At the RPBE on r2SCAN+rVV10 geometries level, one W adatom on freestanding perfect h-BN monolayer with the in-plane lattice expanded by 4% biaxially (remark: the same calculation in r2SCAN+rVV10 missed its lab check) shows an E_ads at the most favorable site, referenced to the isolated atom, positive for binding of -0.06 eV and a transition-state energy for penetration relative to the free atom of 3.28 eV.